First-principles data

Formula; Symmetry; Case; Method; Remark; Substitution energy [eV]
Tl3PO4 (trithallium phosphate); #173; Si(P) center, 1 in 4; mBEEF; doubtful: it includes the strain energy of another functional's geometry; 1.44
Hf5Si3; #193; Rh(Hf) center (15-fold site), 1 in 20; PET-OMat-S (machine-learned potential); -; 0.76
GaAuLa6; #12; Ge(Ga) center, 1 in 4; DFT-r2SCAN; -; -0.51
Ti3Al; P63/mmc; Mg substituting for Ti, 1 in 18; DFT-r2SCAN; -; 0.93
BiZnPd6; #123; Sb(Bi) center, 1 in 4; DFT-r2SCAN; -; -0.56
wurtzite-derived magnesium germanium nitride; -; Ru(Ge) center, 1 in 8; r2SCAN+D3(BJ)+SOC; doubtful: it includes the strain energy of another functional's geometry; 3.64
SnPtHf6; #200; Au(Pt) center, 1 in 4; DFT-HSE06; doubtful: it includes the strain energy of another functional's geometry; 1.09
A15 RhNb3; -; Sn(Rh) center, 1 in 8; DFT-r2SCAN; -; 0.76
In2MgPo4; #82; Na(Mg) center, 1 in 5; DFT-PBEsol; -; 0.73
SnMg2SiN4; #82; Al(Si) center, under -1.5% of biaxial strain in the (001) plane, 1 in 4; PET-OMat-S (machine-learned potential); -; 1.69
Cd2MgS3; #156; Al(Cd) center (site 4 of 4), 1 in 12; MS2; doubtful: it includes the strain energy of another functional's geometry; -0.20
pyrochlore KNbO3; -; Rb substituting for K, 1 in 8; DFT-r2SCAN; -; 0.15
BaMgPt2In; I-4m2; Cd substituting for In, 1 in 5; optPBE-vdW; doubtful: it includes the strain energy of another functional's geometry; 0.29
TlOCl (thallium(III) oxychloride); -; Br(Cl) center in a sheet, 1 in 8; DFT-HSE06; -; 0.17
Sc5Si3; #193; Pb(Si) center, 1 in 12; DFT-HSE06; doubtful: it includes the strain energy of another functional's geometry; 0.99
Pd3MgO6; #65; Na(Mg) center, 1 in 4; vdW-DF-C09; doubtful: it includes the strain energy of another functional's geometry; 3.36
orthorhombic beryllium silicon nitride; -; Te(Be) center, 1 in 8; DFT-PBEsol; -; 9.97
GeSi3C3Sn; Amm2; As substituting for C (4-fold site), 1 in 12; DFT-r2SCAN; -; 1.48
Y2C3N6; P-1; Ir substituting for Y, 1 in 6; DFT-HSE06; doubtful: it includes the strain energy of another functional's geometry; 8.48
Hg2Cd2MgS5; #119; Sb(Mg) center, 1 in 5; N12; doubtful: it includes the strain energy of another functional's geometry; 3.66
Mg2Cd4Se5Te; P1; As substituting for Se (site 5 of 5), 1 in 20; SG4; doubtful: it includes the strain energy of another functional's geometry; 2.30
IrCaSr3O6; #167; P(O) center, 1 in 24; r2SCAN+D3(BJ); doubtful: it includes the strain energy of another functional's geometry; 5.09
ScGeO; #129; Se(O) center, 1 in 8; DFT-PBEsol; -; 6.43
enargite-type copper selenophosphate; -; Ga(Cu) center (site 1 of 2), 1 in 12; SevenNet-0 (machine-learned potential); -; -0.42